compound; symmetry; system; method; remark; result
bare (0001) face of ruthenium; -; "reaction [C4H9S]* + Hf(NO3)4 → NO3* + [C4H9S]Hf(NO3)3 at a full inhibitor layer of butanethiol (bound by BuSH → C4H9S* + ½ H2; 5.7 per nm²), surface cell area 1.57 nm², p = 10 Pa"; transition-state theory on rev-vdW-DF2//r2SCAN+rVV10; "not checked against measurements; from a constrained structure, not a true saddle; the adsorbed precursor is ionized, so this holds only at about one per cell; the final products' energy is unknown; with estimated vibrations"; "lg(r_net / s⁻¹) per site, competing pathways excluded, T = 150 °C -46.7; lg(r_net / s⁻¹) per site, competing pathways excluded, T = 250 °C -38.1; lg(r_net / s⁻¹) per site, competing pathways excluded, T = 350 °C -32.3"
h-BN; -; H in an interstitial position paired with a B vacancy, at the measured lattice, charge -1, spin 1/2, about C2v symmetry, nucleus: N with 3 B at 1.43 to 1.47 Å, 2.45 Å from the atom with the most spin, mean of 2 alike; hybrid DFT (HSE06); -; "¹⁴N isotropic hyperfine coupling constant 7.12 MHz; ¹⁴N dipolar HFCC A_dip (A∥ = A_iso + 2A_dip) 1.31 MHz; e²Qq/h (¹⁴N) 0.07 MHz; Voronoi spin population of the atom 0.020 electrons; s-projected spin magnetization within the atom's PAW sphere 0.003 electrons; atomic p spin population ρ_p (PAW sphere) 0.015 electrons"
gas-phase dissociative ionization e⁻ + CuH(dmap) → Cu(dmap) + H⁺ + 2 e⁻; -; dmap: 1-dimethylamino-2-propoxo; B2GP-PLYP-D3(BJ)//ωB97X-D3(BJ); not checked against measurements; thermodynamic threshold energy at 0 K 15.23 eV
β-SiC; -; silicon–carbon divacancy, 3C polytype, charge +1, spin 3/2, about C3v symmetry, nucleus: C with 4 Si at 1.88 to 1.89 Å, 2.92 Å from the atom with the most spin, mean of 3 alike; r2SCAN on HSE06 geometries; "a state with opposed spins is lower; not HSE06's ground state"; Voronoi spin population of the atom 0.043 electrons
polar orthorhombic (Pca21) Hf0.5Zr0.5O2; -; (101) film at 0% biaxial strain, one quasi-random Hf16Zr16O64 cell; r2SCAN+rVV10; -; "cell volume normalized per cation site 33.49 Å3; mean polar off-site displacement of the anion sublattice from fluorite 0.288 Å; average in-plane normal stress, (σ_1 + σ_2)/2, tension positive 0.0 GPa"
clean (100)-oriented TiN surface; -; "reaction Mo(NtBu)2(NMe2)2 → Mo(NtBu)2(NMe2)* + NMe2* (Mo(NtBu)2(NMe2)2 = bis(tert-butylimido)bis(dimethylamido)molybdenum) at a full inhibitor layer of ethanol (bound by EtOH → C2H5O* + ½ H2; 6.7 per nm²), surface cell area 1.78 nm², p = 10 Pa"; transition-state theory on rev-vdW-DF2//r2SCAN+rVV10; "not checked against measurements; from a constrained structure, not a true saddle; with estimated vibrations"; "Arrhenius E_a of the reaction from the adsorbed state at 250 °C 4.18 eV; log10 of the forward rate constant from the adsorbed state (s⁻¹) at 250 °C -31.7; log10 of the reactive sticking probability at 250 °C -47.1"
AlN; -; C in an interstitial position, total spin moment of 2 μB in the 0 charge state and 1 μB in the -1 charge state, with a metastable structure in the 0 charge state; hybrid DFT (HSE06); the spin is unsure; "ΔQ (0/-1) 1.87 amu^½ Å; maximum displacement of any atom between the q = 0 and q = -1 geometries 0.27 Å"
Ga dangling bond (backed by three N) with added H near the interface of SiO2 on the polar faces of GaN; -; 0.7 Å into the GaN from its (0001) gallium-face interface with SiO2 (interface 1); HISS; "one site in one model; a lower structure may be missing; not checked against measurements"; "energy required to remove the H atom to a free neutral atom at fixed defect charge 0 3.46 eV; H removal energy referenced to the free atom at E_F = (E_c + E_v)/2 of GaN (positive if bound) 2.01 eV; E_bind(H) (isolated-atom reference, exothermic positive, E_F = E_CBM of GaN) 3.46 eV"
MoSi2; I4/mmm; Pt diffusion via vacancies, substitutional on the Si site, paired with a Si vacancy, chemical potentials limited by the elemental phases or spontaneous vacancy formation, competing compounds neglected; optB86b-vdW on r2SCAN geometries; "the same calculation in r2SCAN missed its lab check; may not be converged with the cell's size; an upper bound; diffusion in real samples may be far faster"; "diffusion activation energy at the equilibrium vacancy concentration under Mo-rich conditions 2.15 eV; diffusion activation energy at the equilibrium vacancy concentration under Si-rich conditions 2.84 eV"
otherwise H-covered Si(001)-2×1; -; reaction F* + H* → HF(g) (recombinative desorption) at the two atoms of one dimer (Si-F and Ge-H), 2.36 nm² cell; RPBE//r2SCAN+rVV10; not checked against measurements; "reaction energy to the separated products 2.27 eV; reaction energy (to the adsorbed products, before desorption) 2.23 eV; ΔE for desorption of the volatile product 0.05 eV"
low-k organosilicate glass (SiCOH) with a 2:3 CH3:Si ratio (Si27C18O45H54 supercell); -; reaction Si-O + H2O → Si-OH + H-O of one molecule with one Si-O bond, one representative site, d(Si–O) = 1.63 Å, ∠Si–O–Si = 145°, attacked Si bound to 3 O + 1 C, leaving O to 2 Si; PBE0-D3(BJ) on r2SCAN+rVV10 geometries; the glass is a bond-switching model; "calculated zone-centre energy gap of the cell prior to the molecule's arrival 7.91 eV; calculated band gap E_g of the simulation cell (Γ point, pre-reactive complex) 7.88 eV; calculated Γ-point band gap of the cell at the transition state 7.30 eV; calculated E_g(Γ) of the product cell 7.91 eV"
an isolated pair of neutral O and Au atoms; -; lowest electronic state found, head-on collision, by centre-of-mass energy; scalar-relativistic ωB97M-V; not checked against measurements; "r_min at 1 eV 1.504 Å; r_min at 3 eV 1.435 Å; r_min at 10 eV 1.301 Å; r_min at 30 eV 1.129 Å; r_min at 100 eV 0.904 Å; r_min at 300 eV 0.697 Å"
second transition state in the aqueous oxidation of the Si-Si bond of Si(SiH3)2(OH)-SiH3 (a cluster model of silicon) by H2O2; -; "3 further explicit waters, etchant at 1 mol/L, multistep oxidation; at this point: Si-O forms, Si-Si breaks, O-O breaks and 3 H transfers"; ωB97M-V/SMD//B3LYP-D4; -; "Wiberg bond order between the central Si and the leaving Si 0.69; net atomic charge of the silicon centre from intrinsic atomic orbitals 0.75 e; IAO charge q(Si) of the leaving atom 0.25 e"
V_O in an a-Al2O3 stack with W(110) electrodes on both sides and 6.2 excess O/nm²; -; in amorphous Al2O3, 7.5 Å from the outermost electrode layer at interface 1, site with 3 Al nearest neighbours, areal density 8.8×10¹³ cm⁻²; DFT (r2SCAN); "one site in one model; includes a wider rearrangement of the stack; a lone defect's would differ; not checked against measurements"; "defect formation energy, E_F set by the metal electrode, μ from the total energy of the O2 molecule 5.75 eV; gettering energy of this site's O into interior interstitial sites of the electrode (negative = favorable) 6.13 eV; energy to move O from this site to the nearer interface (negative if favorable) 1.34 eV"
NiO(100) at zero adsorbate coverage; -; reaction Ni(OCH3)2* + 2 H* (on O) → Ni vacancy holding 2 H + Ni(OCH3)2(g) at a top Ni atom (originally bonded to 5 O), 1.38 nm² supercell; HSE06-D3(BJ)//r2SCAN+rVV10; "not checked against measurements; another spin state is close in energy"; E_des(etch product) 3.08 eV
adsorbate-free Cu (111) facet; -; S atom (bonded to H and C, and to Cu of the surface) of intact adsorbed MeSH, adsorbed at an areal density of 1.14/nm²; r2SCAN ΔSCF on r2SCAN+rVV10 geometries; not checked against measurements; "core-level S 2p3/2 binding-energy shift (relative to S bonded to H and C in gaseous MeSH, after adding the adsorbate-free surface's work function) -0.83 eV; initial-state part of the S 2p3/2 shift (relative to S bonded to H and C in gaseous MeSH, after adding the adsorbate-free surface's work function) 2.22 eV; final-state (screening) part of the S 2p3/2 shift (relative to S bonded to H and C in gaseous MeSH, after adding the adsorbate-free surface's work function) -3.05 eV"
free-standing (100) slab of polar orthorhombic (Pca21) HfO2 with 5 cation layers; -; polar c axis, bare surfaces; HSE06 on r2SCAN+rVV10 geometries; "not checked against measurements; the k-mesh can miss a band edge"; electron affinity from the bulk CBM, averaged over both surfaces 2.62 eV
tetragonal SrTiO3(001) (clean, TiO2-terminated); -; "etch step *OH + *OH → *O + H2O(g) (H2O forming from OH and a neighbouring OH; once the site has reacted with 2 HBr), 1.21 nm² supercell"; rev-vdW-DF2//r2SCAN+rVV10; "not checked against measurements; a better way to the gas may need less"; desorption energy of the gaseous reaction product 1.08 eV
tetragonal (P42/nmc) Hf0.5Zr0.5O2 with Sc on 6.25% of the cation sites and compensating vacancies on 1.56% of the O sites; -; clamped to the polar phase's (111) plane at +2% biaxial strain, in its own lowest orientation, one quasi-random Hf15Zr15Sc2O63 cell; r2SCAN+rVV10; the tetragonal cell is distorted, and is tetragonal only on average; "effective coordination number of O 3.3; mean bond length at O sites 2.142 Å"
peroxide defect (q = +2) formed by hole self-trapping in amorphous In-Zn oxide with In:Zn = 1:3; -; on atoms within a few Å of an O site at the top of the valence band, originally bonded to Zn at 1.98 Å, Zn at 1.98 Å, In at 2.07 Å, Zn at 2.14 Å, Fermi level at the conduction band minimum, against the perfect film; hybrid DFT (HSE06); "a learned potential made the glass; not checked against measurements, and a related check on crystals missed; one site in one model"; E^f (q = +2) 2.62 eV
amorphous InGaZnO_x (In/Ga/Zn molar ratio 1/1/4); -; O atom (bonded to 1 In and 3 Zn at 1.94 to 2.22 Å), melt-quench model no. 1, without defects; DFT (r2SCAN); "such values missed their lab check; a learned potential made the glass"; "electric quadrupole coupling constant C_Q of the O-17 nucleus 1.91 MHz; quadrupolar asymmetry parameter η_Q 0.68"
W(001)/Hf0.5Zr0.5O2 (orthorhombic)/W(001) + 6.0 O/nm²; -; "O atom (bonded to 2 Zr at 2.00 to 2.20 Å and 1 W at 2.23 Å; 2.0 Å into the orthorhombic Hf0.5Zr0.5O2 from the electrode's outer plane that the polarization points towards) in a stack"; r2SCAN ΔSCF; "atoms' shifts narrowly missed their lab check; one small model of the interface; the stack has a lower, rebuilt form; the shift's zero is unsure by a few tenths of an eV"; ΔBE(O 1s) vs. the o-Hf0.5Zr0.5O2 mean at 3–5.5 Å from the metal -0.53 eV
non-crystalline TiO2 with 4.1 surface OH groups per square nanometer; -; reaction O-H* + Hf(NO3)4 → O-Hf(NO3)3* + HNO3, surface cell area 1.46 nm², p = 10 Pa; transition-state theory on ωB97M-V//r2SCAN+rVV10; "r2SCAN+rVV10 missed its lab check on sticking probabilities; one patch of a glass that a learned potential made"; "lg(r_net / s⁻¹) per site, competing pathways excluded, T = 150 °C -0.4; lg(r_net / s⁻¹) per site, competing pathways excluded, T = 250 °C 3.2; lg(r_net / s⁻¹) per site, competing pathways excluded, T = 350 °C 3.5; lg(r_net / s⁻¹) per site, competing pathways excluded, T = 450 °C 3.3"
neutral Cl atom interacting with a neutral Au atom in vacuum; -; lowest-lying state found, classical elastic scattering, repulsive part of the interaction, vs. relative kinetic energy; scalar-relativistic MP2; "not checked against measurements; less sure, as one determinant describes the pair poorly"; momentum-transfer cross section at 1000 eV 1.46 Å²
clean Si0.25Ge0.75(001)-2×1; -; reaction SiH4(g) → SiH3* + H* (dissociative adsorption) at the two atoms of one dimer (bare Si and bare Si), 2.51 nm² cell; transition-state theory on rev-vdW-DF2//r2SCAN+rVV10; "r2SCAN+rVV10 missed its lab check on barriers; one random arrangement of the alloy"; "log10 of the number of barrier crossings per second per free site from the gas at 1 Torr, 300 °C 1.9; log10 of the number of barrier crossings per second per free site from the gas at 1 Torr, 400 °C 2.1; log10 of the number of barrier crossings per second per free site from the gas at 1 Torr, 500 °C 2.2; log10 k (s⁻¹) for barrier crossing from the adsorbed state, 300 °C 9.3; log10 k (s⁻¹) for barrier crossing from the adsorbed state, 400 °C 9.7; log10 k (s⁻¹) for barrier crossing from the adsorbed state, 500 °C 9.9"
neutral I atom interacting with a neutral Xe atom in vacuum; -; lowest state identified, spin-unrestricted SCF; scalar-relativistic Hartree-Fock; unlike r2SCAN's; 2M_S at R = 0.6 Å 3
gas-phase dissociative electron attachment e⁻ + Ru(PhEt)(cod) → Ru(cod)⁻ + PhEt; -; PhEt: ethylbenzene, cod: 1,5-cyclooctadiene; PBE0-D3(BJ)//ωB97X-D3(BJ); not checked against measurements; thermodynamic threshold energy at 0 K 2.37 eV
non-crystalline SiO2 with 4.1 surface OH groups per square nanometer; -; "reaction O-H* + HfCp2Cl2 → O-Hf(C5H5)2Cl* + HCl (HfCp2Cl2 = dichlorobis(cyclopentadienyl)hafnium) at a full inhibitor layer of (dimethylamino)trimethylsilane (bound by SiMe3(NMe2) + H* → SiC3H9* + C2H7N; 2.8 per nm²), less one molecule per cell,, surface cell area 1.45 nm², p = 10 Pa"; transition-state theory on r2SCAN+rVV10; "not checked against measurements; one patch of a glass that a learned potential made; the slab has a lower form; with estimated vibrations"; "lg(r_net / s⁻¹) per site, competing pathways excluded, T = 150 °C -10.4; lg(r_net / s⁻¹) per site, competing pathways excluded, T = 250 °C -8.5; lg(r_net / s⁻¹) per site, competing pathways excluded, T = 350 °C -7.4"
amorphous InGaZnO_x (In/Ga/Zn molar ratio 2/3/1); -; O atom (bonded to 1 In, 2 Ga and 1 Zn at 1.85 to 2.30 Å), melt-quench model no. 2, without defects; r2SCAN with semicore states; "such values missed their lab check; a learned potential made the glass"; electric quadrupole coupling constant C_Q of the O-17 nucleus -2.46 MHz
RP Ba3Ti2O7; -; stress-free, space group Fmm2, the ideal Ruddlesden-Popper cell's axes a ≤ b; PBEsol on r2SCAN+rVV10 geometries; not checked against measurements; "average oxygen Born charge along a -2.96 e; mean Born charge of oxygen in the b direction -2.96 e; mean cc component of the Born effective charge tensor of O -2.81 e"
MoCl4* → MoCl3* + Cl* on Mo(110) precovered with 10.7 H/nm²; -; supercell area of 1.12 nm²; harmonic transition-state theory on optB88-vdW//rev-vdW-DF2; "the same calculation in rev-vdW-DF2 missed its lab check on clean surfaces' barriers; may be too fast, as any rise to the separated fragments isn't counted"; log10(reaction probability per collision from the gas) at 300 °C, site blocking by the layer ignored 0.0
gas-phase reaction NiCp2 + H2O → NiCp(OH) + CpH; -; -; r2SCAN-D4//PBE0-D3(BJ); not checked against measurements; heat of reaction at 298 K (ΔH, negative if exothermic) 100.6 kJ/mol